Calculated properties

At the HISS level, H interstitial defect in a low-density amorphous InGaZnO4 network (5.24 g cm⁻³) (averaged across samples, EF at the CBM, relative to half the H2 energy) (remark: a learned potential made the glass; the activation energy is too high, to judge by measurements) shows a lowest formation energy plus long-range migration barrier (charge +1) of 0.81 eV.
At the HSE06 (relaxed in HSE06) level, interstitial H in amorphous In-Ga-Zn oxide (In:Ga:Zn = 1:4:1) (174-atom sample no. 1, Fermi level at the conduction band minimum, against ½H2) (remark: a learned potential made the glass; the activation energy is too high, to judge by measurements) shows a lowest formation energy plus long-range migration barrier (charge +1) of 0.76 eV.